Simulation summary

Calculations on a defect pair of a Sn-for-Hf substitution and a W-for-Hf substitution in monoclinic hafnium dioxide (space group P21/c) (charge +1, spin 1/2, about C1 symmetry, nucleus: O with 1 W at 1.93 Å and 2 Hf at 2.17 Å, 1.93 Å from the atom with the most spin) with r2SCAN on HSE06 geometries yield a net spin on the atom (in its Voronoi cell) of 0.034 electrons.